{"formula": "(010) orthorhombic ordered RuP0.5As0.5 surface", "sg": "Pmn21", "case": "16.9 Å thin film", "xc": "GGA-PBEsol", "mean distance to the nearest neighbour [Å]": 2.387, "distance between the film's outermost nuclei [Å]": 16.13, "shortest distance between two atoms [Å]": 2.303}
{"formula": "HfWO4", "sg": "Cmmm", "xc": "PET-OMAD-S (machine-learned potential)", "remark": "without LO-TO splitting", "highest zone-center phonon [cm⁻¹]": 720}
{"formula": "MgNSe3", "case": "neutral magnesium-site vacancy in a sheet, vs. pure elements, 30 atoms/cell", "xc": "GGA-PBEsol", "formation energy [eV]": 3.14}
{"formula": "In3Cu5O4", "sg": "P2", "xc": "r²SCAN", "remark": "doubtful", "density of states within about 0.4 eV of the Fermi level [states/eV per atom]": 0.167}
{"formula": "Mg2Hg2SeTe3", "sg": "Pm", "xc": "PET-OMAD-S (machine-learned potential)", "formation energy [eV per atom]": -0.50}
{"formula": "MgCdO2", "sg": "P4/mmm", "xc": "GGA-PBEsol", "energy of mixing from MgO and CdO in the Fm-3m structure [meV/atom]": 137.6}
{"formula": "(11-20) trigonal FLi2 surface", "sg": "P-3m1", "case": "7.2 Å thin film", "xc": "DFT-LDA", "remark": "doubtful: it includes the strain energy of another functional's geometry", "surface energy [J/m²]": 0.52}
{"formula": "1T-HfS2", "sg": "P-3m1", "case": "sheet, 1 layer", "xc": "optB88-vdW", "cleavage energy [J/m²]": 0.45}